SiH2Cl2 adsorbed at the bare (110) facet of GaAs, coverage 0.74 per nm², reacted: split into SiH2Cl (on As) and Cl (on Ga), 1 Si-Cl bond opened by HSE06-D3//r2SCAN+rVV10 (remark: the same calculation in r2SCAN+rVV10 missed its lab check; other products may be lower) => reactive adsorption energy relative to the gas-phase molecule (negative = exothermic) -1.41 eV
gas-phase electron-impact dissociative ionization e + CoCl2(OH) → CoCl2⁺ + OH + 2e by CCSD(T)//ωB97X-D3(BJ) (remark: not checked against measurements) => 0 K thermochemical limit for the reaction 12.64 eV
hydroxyl-terminated monoclinic HfO2(-111) with 2.3 terminal and 2.3 bridged OH per nm², band of the O-H stretch of hydrogen-bonded OH bonded to two Hf (one mode per cell) at the reacting site after the step O-H* + HfCl4 → O-HfCl3* + HCl, slab model with a cell area of 1.3 nm² by PBEsol (remark: not checked against measurements; the product may have lower forms) => infrared intensity per cell for polarization perpendicular to the surface 35 km/mol
the reaction Mo(N(CH3)2)3(NH)* + H* → Mo(N(CH3)2)2(NH)* + HN(CH3)2* on Mo/N-terminated β-Mo2N(001) by harmonic transition-state theory on RPBE//rev-vdW-DF2 (remark: the saddle is only one stage's, and another may be higher; DFT didn't follow the whole path) => common logarithm of the rate constant of the forward reaction in s⁻¹ per site, at 200 °C and unit coverages -3.0, common logarithm of the rate constant of the forward reaction in s⁻¹ per site, at 300 °C and unit coverages -0.4, common logarithm of the rate constant of the forward reaction in s⁻¹ per site, at 400 °C and unit coverages 1.5, log10 of the reverse rate constant in s⁻¹ at 300 °C, per site at unit coverages 2.7
the gas-phase dissociation [AlMe2(OiPr)]2 → AlMe2(OiPr) + AlMe2(OiPr) by ωB97M-V//ωB97X-D3(BJ) (remark: not checked against measurements) => bond dissociation energy D_0 2.60 eV
a-SiO2 (4.1 OH/nm²), reaction O-H* + MoCl5 → O-MoCl4* + HCl at a full inhibitor layer of ethanol (bound by EtOH + OH* → C2H5O* + H2O; 3.4 per nm²), less one molecule per cell,, 1.45 nm² periodic slab model by rev-vdW-DF2//r2SCAN+rVV10 (remark: not checked against measurements; one patch of a glass that a learned potential made; the slab has a lower form) => energy of the separated products relative to the separated reactants -0.43 eV
Ta(CH3O)4* on Al-terminated Al3Ta(110) by rev-vdW-DF2 (remark: this method missed its lab check) => ΔE_form (ref. Ta(s), CH4(g), H2O(g), H2(g)) -1.11 eV
gaseous SiF(NMe2)2⁺, singlet, cation of: bis(dimethylamido)fluorosilicon by ωB97X-D3(BJ) => net atomic charge of silicon in the Hirshfeld scheme 0.73 e, net atomic charge of fluorine in the Hirshfeld scheme -0.12 e, stockholder (Hirshfeld) charge on each dimethylamido ligand 0.20 e
aqueous conversion of [Ag(C2H7NO)(H2O)]⁺ (distorted T-shaped, singlet, ligand bound by 1 alcohol OH and 1 amine N, protonated at coordinated alcohol O) to [Ag(C2H7NO)(H2O)]⁺ (linear, singlet, ligand bound by 1 amine N, protonated at alcohol O), ligand, in any protonation state: ethanolamine by PBE0-D3(BJ)/SMD//B3LYP-D4 with no outer waters (remark: not checked against measurements) => ΔG° at 25 °C 0.8 kJ mol⁻¹
Li2CuSn2 (space group I41/amd), r2SCAN structure by PBEsol => a-axis ρ₀λ figure of merit in the constant-mean-free-path approximation 15.8 ×10⁻¹⁶ Ω m², ρ₀λ product along c (constant mean free path approximation) 19.2 ×10⁻¹⁶ Ω m², ρ·λ (constant-MFP model, with ρ taken as 3/Tr σ) 16.8 ×10⁻¹⁶ Ω m²
ZrO2 in the tetragonal P42/nmc phase with 6.25% indium and 6.25% niobium substitution on the cation sublattice, no applied stress, one SQS realization with cell contents Zr28In2Nb2O64 by HSE06 on r2SCAN+rVV10 geometries (remark: the same calculation in r2SCAN+rVV10 missed its lab check) => energy relative to the polar o-phase (Pca2_1) 29.4 meV per formula unit
diamond cubic elemental silicon (space group Fd-3m), substitutional rhodium (Rh(Si)) by DD-RSH-CAM (remark: less sure for a partly filled d or f shell) => donor level (1+/0) above Ev 0.54 eV, donor level (1+/0) below Ec 0.54 eV [observed: Si (Fd-3m): defect level below the conduction band 0.57 eV (for Rh, donor, substitutional)]
InP (space group F-43m), P vacancy at the coherent twin boundary on (111), a rotation twin, charge +1, relative to its site in the bulk on the polar fault's lower-energy side by PBEsol on rescaled r2SCAN geometries (VASP) (remark: not checked against measurements; uncertain by about 0.005 eV from the potential step across the fault) => site energy at 1.3 Å from the fault center toward the cation face (hexagonal stacking) -0.027 eV, E_site (cubic stacking, 2.1 Å from the fault midplane toward the anion face) -0.001 eV
elementary step CH3C(O)2CHC(CH3)O* + * → CH3C(CH)O* + CH3C(O)O* on Cu(111) by rev-vdW-DF2 (remark: not checked against measurements) => ΔrE for separately adsorbed species -0.78 eV
P substituting for Si at the (131) twin boundary in C54 TiSi2, one solute atom per 0.73 nm², with a the shortest axis and c the longest by PBEsol (remark: not checked against measurements) => Rice-Wang embrittlement energy per solute atom, signed negative for embrittlers and positive for cohesion enhancers, solute not redistributed after cleavage -0.26 eV
Ge–Ge bond oxidation in GeH(GeH3)(OH)-GeH3 (a germanium cluster model) by H2O2 in aqueous solution, 1 M etchant, +3 explicit H2O, multi-step oxidation by ωB97M-V/SMD//B3LYP-D4 (remark: this method missed its lab check; ωB97M-V's barriers for Ge and SiGe are far above those from measured etch rates) => ΔG‡(25 °C, largest rise from reactants or any earlier minimum) 150.3 kJ mol⁻¹, log10 of the reaction rate per bond in 1/s from the Eyring equation at 25 °C with 1 M etchant -13.5, log10 of the bimolecular Eyring rate constant per bond (L mol⁻¹ s⁻¹, 25 °C, dilute limit) -13.5